compound; space group; system; theory; remark; result
tetragonal Pt12GaSn3; P4/mmm; neutral Pt vacancy (site 5 of 5), 32-atom simulation cell; r2SCAN+SOC; -; average DOS within approximately ±0.4 eV of the Fermi level 0.369 states/eV per atom
cubic NbRh7; Fm-3m; neutral C at an interstitial site, 32-atom simulation cell; r²SCAN; -; average DOS within approximately ±0.4 eV of the Fermi level 1.000 states/eV per atom
trigonal Fe6SiGe2; P31m; neutral Fe vacancy (13-fold site), 27-atom simulation cell; MS-B86bl; -; "average DOS within approximately ±0.4 eV of the Fermi level 0.537 states/eV per atom; spin polarization P close to the Fermi level -57.40 %; net spin magnetisation per cell 35.74 Bohr magnetons; maximum site-projected spin moment 2.583 Bohr magnetons"
orthorhombic SnGe5; C2221; Ga atom occupying a Ge lattice site (site 2 of 4), substituted fraction x = 1/20; BEEF-vdW; -; average DOS within approximately ±0.4 eV of the Fermi level 0.158 states/eV per atom
cubic NbIrCu4; F-43m; Ru atom occupying a Cu lattice site, substituted fraction x = 1/16; HSE; -; average DOS within approximately ±0.4 eV of the Fermi level 0.289 states/eV per atom
Y5Ru4Ga; P4/mmm; neutral Y vacancy (14-fold site), 40-atom cell; HSE; doubtful: a label or description may not fit the structure that was computed; average DOS within approximately ±0.4 eV of the Fermi level 0.488 states/eV per atom
cubic Sc6Ga2O; Fm-3m; -; WC; -; average DOS within approximately ±0.4 eV of the Fermi level 0.973 states/eV per atom
rhombohedral Ba3Mg2Al7; R-3m; Hg atom occupying an Al lattice site (6-fold site), substituted fraction x = 1/28; AM05; -; average DOS within approximately ±0.4 eV of the Fermi level 0.473 states/eV per atom
monoclinic GeSi5C6; Cm; Al atom occupying a Si lattice site (site 4 of 5), with 4% aluminum; r2SCAN+D3(BJ)-ATM; -; average DOS within approximately ±0.4 eV of the Fermi level 0.064 states/eV per atom
SnGe2Si5; P3m1; neutral Ge interstitial, 48-atom cell; GFN1-xTB (tight binding); -; average DOS within approximately ±0.4 eV of the Fermi level 0.220 states/eV per atom
L12 TiPd3; -; Zn atom occupying a Pd lattice site, substituted fraction x = 1/24; HSE; -; average DOS within approximately ±0.4 eV of the Fermi level 0.733 states/eV per atom
rhombohedral Pt2PdSi4; R-3m; Ag atom occupying a Pt lattice site, substituted fraction x = 1/8; DFT-LDA; -; average DOS within approximately ±0.4 eV of the Fermi level 0.325 states/eV per atom
tetragonal Ti2NbSn; P42/mmc; Hf atom occupying a Nb lattice site, substituted fraction x = 1/8; HSE; -; average DOS within approximately ±0.4 eV of the Fermi level 0.957 states/eV per atom
trigonal Sn5Ge2Si5; P3m1; -; HSE; -; average DOS within approximately ±0.4 eV of the Fermi level 0.036 states/eV per atom
tetragonal Sc4Co3Ga; P4/mmm; -; r²SCAN; -; "average DOS within approximately ±0.4 eV of the Fermi level 0.435 states/eV per atom; spin polarization P close to the Fermi level 9.58 %; maximum site-projected spin moment 1.282 Bohr magnetons"
LaNiRuGe2; I-4m2; neutral Ge-on-Ru antisite, 25-atom cell; r²SCAN; -; average DOS within approximately ±0.4 eV of the Fermi level 0.530 states/eV per atom